Simulation summary

Compound & Space group & System & Functional & Remark & Result \\
\hline
hexagonal C40 TiSi$_2$ & - & - & PBEsol+DMFT & - & largest lasting magnetic moment of any d shell in the paramagnetic regime 0.052 μB; largest instantaneous d-electron local moment 1.636 μB; quasiparticle mass renormalization 1.094 \\
Ni2CuSb & Fm-3m & (110) surface, 4.2 Å film & HSE06 hybrid DFT & - & electronic DOS in a window of about ±0.2 eV centered on the Fermi energy 0.537 states/eV per atom \\
MnB(001) slab & Cmcm, No. 63 & 17.6 Å film & r2SCAN+rVV10 & - & work function Φ 4.6 eV \\
dhcp Al & P6$_3$/mmc, No. 194 & - & DFT (PBEsol) & - & electronic DOS in a window of about ±0.4 eV centered on the Fermi energy 0.394 states/eV per atom \\
LaTaO$_4$ & Cmc2$_1$, No. 36 & Te atom occupying a Ta lattice site, 25% Te & HSE06 hybrid DFT & - & calculated largest spacing between adjacent energy levels near the Fermi level 2.017 eV; calculated energy gap between occupied and unoccupied states 1.093 eV; net spin magnetization integrated over the cell 1 μB; largest atomic spin magnetic moment 0.181 μB \\
BaAu$_2$GaAl(100) slab & I$\bar{4}$m2, No. 119 & 6.7 Å film & HSE06 hybrid DFT & - & calculated E$_g$ 0.0 eV \\
Ga$_2$Al$_5$N$_7$ & R3m, No. 160 & C atom occupying a N lattice site (site 1 of 7), 14.3% C & r2SCAN meta-GGA & - & lattice constant a 3.122 Å; c-axis lattice parameter 54.38 Å; average nearest-neighbor distance at the 4-coordinate dopant site 1.991 Å; relative change in mean atomic volume 2.110 % \\
Rb2TiBr4I2 & C2/m & (010) surface, 15.0 Å film & HSE06 hybrid DFT & - & calculated E$_g$^dir 2.416 eV \\
Mg$_2$ZrTiO$_6$ & P2$_1$/c, No. 14 & - & r2SCAN meta-GGA & - & direction-averaged hole mass m$_h$ (harmonic mean) 0.820 m_0 \\
Nb$_3$Mo$_2$CrC$_5$N & Cm, No. 8 & - & r2SCAN meta-GGA & not the ground state & electronic DOS in a window of about ±0.4 eV centered on the Fermi energy 0.444 states/eV per atom; spin polarization near the Fermi level 1.49 %; largest atomic spin magnetic moment 2.061 μB \\
AlB$_7$N$_4$P$_4$ & Cm, No. 8 & - & DFT-LDA & doubtful: it includes the strain energy of another functional's geometry & formation energy per atom -0.5 eV per atom \\
ScPd$_7$Ge$_2$ & - & (100) film, about 8 Å thick (on the ordered crystal's own axes), with Cu for the outermost Pd & HSE06 hybrid DFT & - & calculated E$_g$ 0.0 eV \\